Calculated properties

harmonic transition-state theory on RPBE//rev-vdW-DF2 gives MoO(C2H5)F3* + H* → MoOF3* + C2H6* on Mo(110) a log₁₀(k1/s⁻¹), forward step, per site with θ = 1 for each adsorbed reactant, T = 200 °C of 2.9, a log₁₀(k1/s⁻¹), forward step, per site with θ = 1 for each adsorbed reactant, T = 300 °C of 4.8, a log₁₀(k1/s⁻¹), forward step, per site with θ = 1 for each adsorbed reactant, T = 400 °C of 6.1 and a base-10 logarithm of the per-site reverse rate constant in s⁻¹ at 300 °C and unit coverages of -0.9. r2SCAN on r2SCAN+rVV10 geometries gives a C atom (bonded to 4 C) of intact adsorbed tBuCOOH on dehydrated amorphous SiO2 with strained, exposed Si sites and 1.4 free OH/nm² (adsorbate coverage of 0.69 per nm²) (remark: one small patch, and a learned potential made the glass; the surface is metastable, as it has a lower form; at best metastable, as a reacted form is lower) a ground-state Bader charge of C of 0.14 e, a final-state partial charge on C from Bader analysis, including the charge of the core hole of -1.02 e and a screening electrons gained by the adsorbate with the core hole (Bader count, which overstates charge transfer) of 0.09. DFT (PBEsol) gives the band of the Sb-H stretch of SbH2 bonded to Ge (2 modes per cell) at the reacting site after the step SbH3(g) → SbH2* + H* (at the two atoms of one dimer (bare Ge and bare Ge)) on Si (001) (2×1 phase, H-capped elsewhere) (computational cell 2.4 nm² in area) (remark: not checked against measurements; the product may have lower forms) an IR band intensity per simulation cell (electric field along the surface normal) of 4.9 km/mol. HSE06 on r2SCAN geometries gives an O atom (bonded to 2 In, 1 Ga and 1 Zn; 3.46 Å from the defect) at interstitial H (charge +1; as a hydroxyl; nearest metals Ga at 2.5 Å, Zn at 2.6 Å, Zn at 2.7 Å, In at 2.7 Å and Zn at 3.1 Å) in amorphous InGaZnO4 (a-InGaZnO4) (remark: such values missed their lab check; a learned potential made the glass) a ¹⁷O C_Q of 3.86 MHz. r2SCAN+rVV10 gives the etch step *RuO + *O → RuO2(g) (the Ru is an adatom, and takes O from the terrace) on Ru(0001) with 1.0 O per nm² on its terrace (1.01 nm² cell) (remark: a structure isn't fully relaxed; the saddle may be that of another motion) a Bader charge of the reacting O at the TS of -0.96 e. r2SCAN meta-GGA gives a-InGaZnO (In:Ga:Zn = 2:1:1) with one O atom replaced by N (O site, original bond lengths 1.79 Å (Ga), 1.93 Å (Zn), 2.08 Å (In)) (remark: a learned potential made the glass; not checked against measurements, and a related check on crystals missed; one site in one model) a transition level ε(+/-) measured from the VBM of 1.10 eV. HSE06 on r2SCAN geometries predicts that an O atom (bonded to 2 In, 1 Ga and 1 Zn at 1.93 to 2.30 Å) in a-InGaZnO (In:Ga:Zn = 2:2:1) (quenched structure 6, no defects) (remark: such values missed their lab check; a learned potential made the glass) has a ¹⁷O C_Q of 2.16 MHz. transition-state theory on PBEsol with r2SCAN+rVV10's prefactor gives a single Cu adatom at a B-type step on Cu(111) with 50% Ge in the edge row, at every other site (remark: the same calculation in r2SCAN+rVV10 missed its lab check on barriers; the added element's arrangement is assumed; the prefactor is assumed, and may be tenfold off; only a scale, as the barrier is under 3 kT) an interlayer mass-transport rate per path, exchange mechanism, downward, at 25 °C of 2.3e+11 s⁻¹, an interlayer mass-transport rate per path, exchange mechanism, downward, at 100 °C of 3.6e+11 s⁻¹, an interlayer mass-transport rate per path, exchange mechanism, downward, at 250 °C of 6e+11 s⁻¹ and an interlayer mass-transport rate per path, exchange mechanism, downward, at 400 °C of 8e+11 s⁻¹.